Calculated properties

According to r²SCAN, aluminium nitride (space group F-43m, cubic) ([100] tensile deformation with full transverse and shear relaxation) (remark: past the first instability in r2SCAN) has a shortest Al–N bond length at peak stress among bonds present in the unstrained crystal of 2.17 Å and a largest separation of initially neighbouring aluminum and nitrogen atoms at the highest stress reached of 2.17 Å.